DFT results

| formula | space group | theory | bulk modulus B0 [GPa] |
|---|---|---|---|
| ZnRh2W | I4/mmm, No. 139 | r2SCAN | 262 |
| Ca2CoRu3B4 | P-4m2 | r2SCAN | 97 |